crystal	space group	case	functional	E_ord (MLIP-CE) [meV/atom]
InSn3Sb	C2/m	pair: In Sb	PET-MAD, in a cluster expansion on structures that the potential relaxed and DFT didn't	58